DFT results

PbCdTe<sub>2</sub>O<sub>6</sub> (Pm, no. 6) by DFT-PBEsol => calculated density 7.065 g/cm³, average distance from each atom to its closest neighbor 2.040 Å, cell length a 4.070 Å, lattice parameter b 5.588 Å, c-axis lattice parameter 6.932 Å, conventional unit-cell parameter β 90.32 deg
LaYRu6Si4 (P6/mmm) by DFT-PBE => average DOS within approximately ±0.4 eV of the Fermi level 0.826 states/eV per atom
wurtzite LiBr (P63mc), Ag substituting for Li, 1 in 18 by MS2 (remark: doubtful: it includes the strain energy of another functional's geometry) => substitution energy E<sub>sub</sub> 2.88 eV
Ta2WMoSi8 (Cmm2), (010) surface, 12.0 Å film by PET-OMAD-S (machine-learned potential) => γ<sub>surf</sub> 2.22 J m-2
In<sub>2</sub>Ga<sub>3</sub>AlSb<sub>4</sub>As<sub>2</sub> (Cm, no. 8) by DFT-PBEsol => enthalpy of formation -0.11 eV atom⁻¹
CsSrI<sub>3</sub> (P1, no. 1) by GW (G₀W₀@LDA) => calculated band gap 5.39 eV
HfTi3O8 (Amm2) by DFT-PBEsol => hole effective mass (harmonic mean over directions) 1.493 m_e, max. Γ phonon freq. (computed cell) 774.5 cm⁻¹
GaTeCl, sheet by HSE06@PBE => electron affinity 3.94 eV